Computed values

Calculations on a cobalt interstitial defect in monoclinic hafnium(IV) oxide (charge +1, spin 1, about Ci symmetry, nucleus: Hf with 7 O at 2.03 to 2.27 Å, 4.7 Å from the atom with the most spin, mean of 2 alike) with HSE06 hybrid DFT (remark: hardly checked against measurements for such a metal; the isotropic part lacks core polarization) yield a ¹⁷⁷Hf HFC principal value Aii (lowest in magnitude) of 1.06 MHz, a ¹⁷⁷Hf principal hyperfine coupling constant (middle by magnitude) of 1.08 MHz and a ¹⁷⁷Hf principal hyperfine coupling constant (largest in magnitude) of 1.56 MHz.